La$_{3}$Rh$_{9}$B$_{2}$Sb (P$\bar{3}$m1), Cl-for-B substitution ($\mathrm{Cl_{B}}$), 1 in 4 | r²SCAN+SOC (remark: doubtful: it includes the strain energy of another functional's geometry) | substitution energy 1.85 eV
WTi$_{2}$SnS$_{8}$ (tungsten titanium tin sulfide) (C2/m) | r2SCAN | lattice constant a 11.78 Å | lattice constant b 6.925 Å | lattice constant c 7.367 Å